Relaxed structures from a DFT study of the aqueous oxidation of the Ge-Si bond of Ge(OSiH3)3-SiH3 (a cluster model of SiGe under its native oxide) by H2O2; 3 further explicit waters, multistep oxidation

They can include metastable forms and fragments. Learned potentials proposed many of the starting structures.

An intermediate (1 Ge, 20 H, 8 O and 4 Si atoms, singlet), relaxed in B3LYP-D4 in a continuum of water:
33
pbc="F F F"
Si -0.593 -0.166 -4.415
O -0.438 -0.224 -2.793
Ge -0.285 -1.427 -1.374
O -1.459 -0.418 -0.273
Si -2.392 0.886 -0.659
O 1.369 -0.267 -0.764
Si 2.037 1.036 -1.585
Si 0.404 2.304 2.347
O 0.879 0.762 2.859
O -0.12 0.263 3.789
O 0.639 -3.294 1.729
O 2.275 -1.135 1.414
O -1.355 -1.447 2.183
H 0.253 0.928 -4.959
H -0.175 -1.444 -5.054
H -2.004 0.102 -4.802
H -1.586 2.089 -0.983
H -3.291 0.596 -1.805
H -3.234 1.194 0.526
H 3.227 1.442 -0.8
H 1.075 2.154 -1.652
H 2.448 0.619 -2.942
H 1.463 2.653 1.376
H 0.383 3.228 3.502
H -0.93 2.232 1.719
H -2.239 -1.723 2.47
H -0.617 -0.396 3.212
H 1.763 -1.978 1.534
H 0.477 -3.684 0.855
H 1.855 -0.504 2.039
H 1.792 -0.615 0.128
H -0.152 -2.727 1.899
H -1.469 -1.041 1.278
